DFT results

| Crystal | Space group | System | Theory | Remark | ΔE_sub [eV] |
|---|---|---|---|---|---|
| MgCuSn | F-43m | Cd_Mg, on 1 of 8 sublattice sites | LDA | doubtful: it includes the strain energy of another functional's geometry | 0.64 |
| Sn3SeTe2 | P-3m1 | Br substituting for Se, 1 in 4 | MACE-MPA-0 (machine-learned potential) | - | -0.17 |
| CuAgGa2Se4 | I-4 | Pb_Cu, on 1 of 4 sublattice sites | LDA | doubtful: it includes the strain energy of another functional's geometry | 1.17 |
| ZrSnTe4 | P-3m1 | Bi substituting for Sn, 1 in 4 | rVV10 | - | 0.24 |